FrAg₂CuTe₂ in C2/m, No. 12 | HSE06 hybrid DFT | density: 5.137 g/cm³ | mean distance to the nearest neighbour: 2.789 Å | lattice constant a: 10.08 Å | lattice constant b: 6.265 Å | lattice constant c: 7.758 Å | β of the conventional cell: 89.70 °
Li2ZnTi3O8 in P213 | r²SCAN50 | calculated smallest direct gap: 8.451 eV
Zr₂Li₃Ga in Fmmm, No. 69 | r2SCAN meta-GGA | formation energy: 0.00 eV per atom
antiperovskite Sr₃SnO | r2SCAN meta-GGA | longitudinal speed of sound in a polycrystal: 4.582 km/s | transverse speed of sound in a polycrystal: 2.862 km/s | elastic Debye temperature: 311.5 K
KAg₂PCl₆ in R3, No. 146 | PET-MAD-S 1.6 (machine-learned potential) | elastic constant C44: 1.73 GPa | Poisson's ratio (Hill average): 0.404 | longitudinal speed of sound in a polycrystal: 1.919 km/s | transverse speed of sound in a polycrystal: 0.769 km/s | elastic Debye temperature: 85.44 K
Ba₃NiO₄ in R-3c, No. 167, +0.5% biaxial strain in the (0001) plane | vdW-DF | largest spin moment on one atom: 1.258 μB
Fe₃Pt₂Ni₃ in R3m, No. 160 | EAM (force field) | elastic constant C44: 45.56 GPa | Poisson's ratio (Hill average): 0.362 | longitudinal speed of sound in a polycrystal: 4.166 km/s | transverse speed of sound in a polycrystal: 1.937 km/s | elastic Debye temperature: 283.5 K
1T-NbS₂ in P-3m1, No. 164 | LDA+SOC | density of states within about 0.2 eV of the Fermi level: 0.613 states/eV per atom | mean Fermi velocity: 4.406 10⁵ m/s